{"compound": "(110)-oriented cubic perovskite BaNbO3 surface", "method": "r²SCAN", "γ_surf [J/m2]": 1.5}
{"compound": "half-Heusler ZrIrAs", "space_group": "F-43m", "method": "r2SCANh", "ΔHf [eV per atom]": -1.2}